Calculated properties

Compound & Symmetry & Case & Functional & Remark & Result \\
\hline
OSG (SiCOH) with one methyl group per three Si atoms (modeled as Si$_{30}$C$_{10}$O$_{55}$H$_{30}$) & - & reaction Si-O + HBr → Si-Br + H-O of one molecule with one Si-O bond, at one 1.63 Å bond in a bridge with Si–O–Si angle 151°, chosen for an energetically low product, nearest neighbours 3 O and 1 C for the attacked Si and 2 Si for the leaving O & r2SCAN+rVV10 & this method missed its lab check on reaction energies; the glass is a bond-switching model & Gibbs free energy of reaction at 25 °C with each gas at 1 bar 0.23 eV; Gibbs free energy of reaction at 400 °C with each gas at 1 bar 0.78 eV; Gibbs free energy of reaction at 900 °C with each gas at 1 bar 1.48 eV \\
KTaO3 & Pm-3m & cubic perovskite structure, in tension along [110], other stresses relaxed & DFT (PBEsol) & past the first instability in r2SCAN & true tensile stress at 1% strain 2.82 GPa; true tensile stress at 2.5% strain 6.96 GPa; true tensile stress at 5% strain 13.6 GPa; true tensile stress at 7.5% strain 20.0 GPa; true tensile stress at 10% strain 26.1 GPa; true tensile stress at 12.5% strain 31.7 GPa \\
ZrSiO4 & I41/amd & vacancy of O next to interstitial H, charge 0, spin 1/2, about Cs symmetry, nucleus: Si with 4 O at 1.63 Å, 3.62 Å from the atom with the most spin & DD-PBE0 on HSE06 geometries & this charge is never the stable one & Voronoi spin population of the atom 0.007 electrons \\
m-hafnium dioxide & - & Ni at the Hf position, defect conc. 1E20/cm3, q = -2, 2 unpaired e⁻, excl. free-carrier scattering & PBEsol (partly with r2SCAN force constants) + T-matrix and Boltzmann transport & the same calculation in r2SCAN missed its lab check on dopants that give free carriers; the defect's scattering is probably a little low; leaves out scattering by the defect's spin or reorientation; the host's anharmonic force constants fit less well than usual & mean phonon-defect scattering rate τ⁻¹ at 1.5 THz from the force-constant perturbation V$_{K}$ alone 25 ns⁻¹; mean phonon-defect scattering rate τ⁻¹ at 2 THz from the force-constant perturbation V$_{K}$ alone 79 ns⁻¹; mean phonon-defect scattering rate τ⁻¹ at 3 THz from the force-constant perturbation V$_{K}$ alone 74 ns⁻¹; mean phonon-defect scattering rate τ⁻¹ at 4 THz from the force-constant perturbation V$_{K}$ alone 64 ns⁻¹; mean phonon-defect scattering rate τ⁻¹ at 6 THz from the force-constant perturbation V$_{K}$ alone 81 ns⁻¹; mean phonon-defect scattering rate τ⁻¹ at 8 THz from the force-constant perturbation V$_{K}$ alone 79 ns⁻¹ \\
amorphous gallium zinc oxide with an atomic Ga:Zn ratio of 1:2 & - & H atom (of a hydroxyl; nearest O at 0.981 and 1.87 Å; its O has Zn at 2.00 Å (which has 4 O), Zn at 2.05 Å (4 O), Zn at 2.34 Å (5 O)) at interstitial H (charge +1; as a hydroxyl; nearest metals Zn at 2.3 Å, Zn at 2.4 Å, Ga at 2.6 Å, Zn at 2.7 Å and Zn at 3.1 Å) & LAK on r2SCAN geometries & such values missed their lab check, which had only other elements; a learned potential made the glass; includes a lasting rearrangement of the glass & C_Q (e²qQ/h) of ²H 0.245 MHz; quadrupolar asymmetry parameter η$_{Q}$ 0.03 \\
wurtzite beryllium monoxide & P6$_{3}$mc & missing O atom, total magnetic moment 0 μB for q = +2 and 1 μB for q = +1 & DFT (r2SCAN) & such values missed their lab check & lattice relaxation energy in charge state +2, starting from the relaxed structure of charge state +1 1.99 eV; S (q = +2, from the q = +1 geometry) 29; effective vibrational energy ħΩ of the charge +2 state along the +2/+1 configuration coordinate 61 meV; lattice relaxation energy in charge state +1, starting from the relaxed structure of charge state +2 2.01 eV; S (q = +1, from the q = +2 geometry) 26; effective vibrational energy ħΩ of the charge +1 state along the +2/+1 configuration coordinate 72 meV \\
Ge(111), with one H on each top Ge atom & - & etch step (*Ge)2GeI2 + I(g) → (*Ge)GeI3 + *Ge• (I• breaking the Ge-Ge back bond; once the site has reacted with 1 HI), 1.25 nm² cell & rev-vdW-DF2//r2SCAN+rVV10 & r2SCAN+rVV10 missed its lab check on barriers; its electronic state is in doubt; semilocal DFT tends to lower or remove radicals' barriers & reaction barrier with respect to the adsorbed reactant 0.18 eV; E$_{a}$,rev 0.42 eV \\
amorphous indium gallium zinc oxide with an atomic ratio of In:Ga:Zn = 1:4:1 & - & O atom (bonded to 3 Ga at 1.87 to 1.93 Å), undefected host, quenched structure no. 5 & r2SCAN with semicore states & such values missed their lab check; a learned potential made the glass & electric quadrupole coupling constant C_Q of the O-17 nucleus 6.03 MHz \\
($\bar{1}$11)-oriented monoclinic ZrO$_{2}$ after surface hydroxylation (4.5 × 10¹⁴ OH/cm² in bridging sites) & - & intact adsorbed dicobalt hexacarbonyl tert-butylacetylene, adsorbate coverage of 0.75 per nm² & r2SCAN on r2SCAN+rVV10 geometries & at best metastable, as a reacted form is lower & change in vacuum level on adsorption (after minus before) -0.13 eV \\
Zn2SnO4 (P4122) with W on 6.25% of the Zn sites (1.5×10²¹ cm⁻³) & - & periodic array of neutral dopants, site beside 6 O, at the undoped r2SCAN lattice, site symmetry 2, no spin-orbit coupling & DFT (r2SCAN) & not checked against measurements & Ω$_{cell}$ × rms electron–dopant matrix element M$_{kk}$′ for k and k′ 0.81 Å⁻¹ apart at 1.69 eV from the band edge 11 eV Å³ \\
wurtzite AlN & P63mc & C on N's site next to Sc on Al's site, charge 0, spin 1/2, about C3v symmetry, nucleus: Sc with 3 N at 2.04 to 2.05 Å and 1 C at 2.12 Å, part of the defect, 2.12 Å from the atom with the most spin & r2SCAN on HSE06 geometries & transition-metal guests' couplings missed their lab check & Fermi contact hyperfine coupling of ⁴⁵Sc 322 MHz; axial anisotropic part b of the scandium-45 hyperfine tensor (A∥ = a + 2b) 32.1 MHz \\
Co on the Ru sublattice at the Σ7 (321)[$\bar{1}$11] symmetric tilt GB of CsCl-ordered RuAl & - & solute swapped for a Ru atom 2.2 Å from the plane of the boundary, one per 1.00 nm² of boundary area & DFT (r2SCAN) & not checked against measurements & segregation energy from substitutional solution in the RuAl bulk (negative when the solute is bound) -0.10 eV \\
rutile SnO2 & P42/mnm & Os on Sn's site, in its lowest form at each charge & DFT (r2SCAN) & not checked against measurements & (1+/0) thermodynamic transition level above the valence band edge 1.45 eV; pressure coefficient of ε(+1/0) − E$_{V}$ 7 meV/GPa; linear pressure coefficient of E$_{CBM}$ − ε(+1/0) 46 meV/GPa \\
the reaction Ru(cymene)(chd)(g) + 2/3 O3(g) → Ru(s) + cyclo[C(C(CH2)(CH3))CHCHC(CH3)CHCH](g) + C6H6(g) + 2 H2O(g) & - & chd: 1,3-cyclohexadiene, cymene: p-cymene & CCSD(T) with measured sublimation enthalpies & - & 298 K reaction enthalpy -5.52 eV \\
TiC(001)/P4mm-PbZr$_{0.5}$Ti$_{0.5}$O$_{3}$(001)/TiC(001) capacitor under short-circuit boundary conditions & - & 17 cation planes thick, ending in (Zr,Ti)O2, ordered alloy, rock-salt TiC strained to fit the film, abrupt single-domain model & LDA on r2SCAN+rVV10 geometries & the same calculation in r2SCAN+rVV10 missed its lab check; the electrode is strained by up to 7.7%; carriers spilled into the film in r2SCAN+rVV10, so barriers and fields reflect a pinned band edge, not the interface; includes any change in the interface's bonding & electron barrier with polarization pointing away from the electrode minus that with it pointing toward the electrode 1.05 eV \\
magnesium monoxide (MgO) & - & Ti–B defect pair (Ti$_{Mg}$–B$_{Mg}$), charge +3, Cs symmetry, atom: the defect's B, with 3 O and 3 Mg as neighbours & DFT (r2SCAN) & - & largest eigenvalue of the on-site force-constant matrix (all other atoms held fixed) 42.0 eV/Å²; second-largest eigenvalue of the single-atom Hessian (all other atoms frozen) 40.9 eV/Å²; on-site force constant along the softest direction (all other atoms fixed) 17.7 eV/Å² \\
SnF4(001) & - & reaction SnI3* + F* → Sn vacancy + SnFI3(g) at a top Sn atom (originally bonded to 6 F), 1.65 nm² cell & r2SCAN+rVV10 & not checked against measurements; a state may be metastable & E$_{des}$(etch product) 2.32 eV \\
β-Si$_{3}$N$_{4}$(0001) with 6.0 NH$_{2}$/nm² and 6.0 NH/nm² & - & band of the N-H stretch of weakly hydrogen-bonded NH bonded to two Si (2 modes per cell) at the reacting site before the step N-H* + B2H6 → N-B2H5* + H2, lateral cell size 1.5 nm² & r2SCAN+rVV10 & such values missed their lab check in r2SCAN+rVV10; rough for a hydrogen-bonded group & ν$_{anh}$ (Morse estimate) 3222 cm-1 \\
hexagonal tantalum disilicide (TaSi$_{2}$) & P6$_{2}$22 & vacancy-assisted Fe migration, Ta-substitutional, in a pair with V_Ta, rich limits at Δμ$_{i}$ = 0 or zero vacancy formation energy, whichever is reached first, without other compounds & RPBE on r2SCAN geometries & the same calculation in r2SCAN missed its lab check; an upper bound; a lower path may be missing; diffusion in real samples may be far faster & activation energy of diffusion with equilibrium vacancies, Ta-rich 7.95 eV; activation energy of diffusion with equilibrium vacancies, Si-rich 6.62 eV \\
interstitial C near the SiO$_{2}$/4H-SiC interfaces on both polar faces (model 3) & - & Δz = 1.5 Å into 4H-SiC from interface 1 (SiO$_{2}$ on the (0001) Si face), bonded to 2 C + 1 Si when q = +2 and to 1 C + 3 Si when q = -2 & TASK & one site in one model; the defect moves or rebonds away from this site; its depth differs with its charge; the same calculation in HSE06 missed its lab check & Fermi level above the 4H-SiC VBM at which charge states +1 and 0 have equal formation energy 1.18 eV \\
gallium mononitride (GaN) & - & B–As defect pair (B$_{Ga}$–As$_{N}$), charge +1, spin 1/2, about Cs symmetry, nucleus: Ga with 4 N at 1.93 to 2.01 Å, 4.77 Å from the atom with the most spin, mean of 2 alike & hybrid DFT (HSE06) & the isotropic part lacks core polarization & isotropic hf interaction constant a of ⁶⁹Ga 12.0 MHz; b(⁶⁹Ga) (axial hf term, A∥ = a + 2b) 7.25 MHz \\
amorphous gallium zinc oxide with an atomic Ga:Zn ratio of 1:1 & - & O atom (bonded to 2 Ga and 1 Zn; 2.70 Å from the defect) at an O vacancy (charge 0; the missing O was bonded to 2 Ga and 1 Zn; nearest metals Zn at 1.4 Å, Ga at 1.7 Å, Ga at 3.0 Å, Ga at 3.1 Å and Ga at 3.4 Å) & DFT (r2SCAN) & such values missed their lab check; a learned potential made the glass & electric quadrupole coupling constant C_Q of the O-17 nucleus 4.44 MHz; quadrupolar asymmetry parameter η$_{Q}$ 0.85 \\
amorphous indium gallium zinc oxide with an atomic ratio of In:Ga:Zn = 3:2:1 & - & O atom (neighbours In at 2.15 Å (which has 6 O), In at 2.19 Å (6 O), In at 2.24 Å (6 O), In at 2.56 Å (6 O)), pristine, quenched model 3, 1 eV broadening, energies calibrated against the measured ZnO peak & r2SCAN with half a core hole & not checked against measurements; a learned potential made the glass & O K-edge absorption intensity at the top of peak 1 of 3 (as a cross section) 0.99 Mb; O K-edge absorption cross section at the 2nd of 3 peaks 1.11 Mb; photoabsorption cross-section σ at the 3rd of 3 O K-edge peaks 0.48 Mb \\
ordered Hf$_{0.5}$Zr$_{0.5}$O$_{2}$ & Pc & Y–N defect pair (Y$_{Hf}$–N$_{O}$), polar orthorhombic phase, Hf and Zr in alternate (001) planes, charge +3, spin 1/2, on the O site with 2 Hf and 1 Zr at a mean 2.11 Å, about C1 symmetry, nucleus: O with 1 N at 1.35 Å, 1 Hf at 2.23 Å, 1 Zr at 2.34 Å and 1 Y at 2.45 Å, 1.35 Å from the atom with the most spin & r2SCAN on HSE06 geometries & - & ¹⁷O quadrupole coupling constant -12.1 MHz; Voronoi spin population of the atom 0.130 electrons \\
the gas-phase oxygen transfer Ru(CO)3 + N2O → RuO(CO)3 + N2 & - & - & PBE0-D3(BJ)//ωB97X-D3(BJ) & the same calculation in ωB97M-V missed its lab check on transition metals' reaction enthalpies & molar reaction enthalpy Δ$_{r}$H at T = 298 K -224.4 kJ mol⁻¹ \\
m-phase (P21/c) Hf$_{0.5}$Zr$_{0.5}$O$_{2}$(001) capacitor with Rh(110) top and bottom electrodes shorted together & - & 8 cation planes thick, ordered alloy, clamped to the polar phase's lattice, twofold axis a along the polar phase's long axis, fcc Rh strained to fit the film, abrupt single-domain model & RPBE on r2SCAN+rVV10 geometries & not checked against measurements & energy relative to the same capacitor with the film in the polar phase -105 meV per formula unit; interfacial and field component of the energy relative to the capacitor with a polar film -0.30 J/m^2 \\
the gas-phase dissociative ionization e⁻ + MoCl5(OSiMe3) → MoCl5⁺ + OSiMe3 + 2 e⁻ & - & - & r2SCAN-D4//ωB97X-D3(BJ) & not checked against measurements & thermochemical threshold E$_{th}$(0 K) 11.64 eV \\
BOC(CH$_{3}$)(CHC(CH$_{3}$)(O))* → acac* + B* on the Mo(111) surface & - & acac: acetylacetonate & rev-vdW-DF2 & not checked against measurements & reaction energy at infinite separation of the adsorbed species -0.12 eV \\
TaN & P-62m & Zr on Ta's site, the lowest of the inequivalent sites & DFT (r2SCAN) & not checked against measurements; may not be converged with the cell's size & Zr impurity formation energy, referenced to bulk Zr and bulk Ta -1.45 eV \\
a-InGaZnO$_{4}$ terminated by OH at an areal density of 6.9 nm⁻² & - & band of the bend of OH bonded to Ga and In (the higher in wavenumber of 2 such; one mode per cell) at the reacting site after the step O-H* + O-MoO2Cl* → (O)2MoO2* + HCl (earlier: MoO2Cl2 binds at O-H and loses Cl as HCl), lateral cell size 1.2 nm² & DFT (PBEsol) & such values missed their lab check in r2SCAN+rVV10; one small patch, and a learned potential made the glass; the product may have lower forms & band position (harmonic approximation) 1083 cm-1 \\
SiCl$_{3}$–Cl bond-breaking step SiCl$_{4}$* → SiCl$_{3}$* + Cl* on Si-terminated NbSi$_{2}$(10$\bar{1}$2) with 3.3 N(CH$_{3}$)$_{2}$ nm⁻² preadsorbed & - & simulation cell of 1.53 nm² in the surface plane & RPBE//rev-vdW-DF2 & the search may have missed a lower arrangement of the layer; the reactant is unbound in this method, so this means little & E$_{a}$ from the adsorbed reactant 1.77 eV \\
reaction AlH3(N(CH3)3)* → AlH3* + N(CH3)3* on Al/Sc-terminated Al3Sc(111) precovered with 2.5 Me-amd per nm² & - & 2.03 nm² cell, Me-amd: N,N'-dimethylacetamidinate & r2SCAN+rVV10//rev-vdW-DF2 & the same calculation in rev-vdW-DF2 missed its lab check on clean surfaces' barriers; the layer rearranges into a higher form than its reference, and a lower one may exist; only an estimate, as no saddle converged; the clean surface's cell may differ in width & coverage-induced shift of the transition-state energy from its clean-surface value, both relative to the gas phase 0.36 eV \\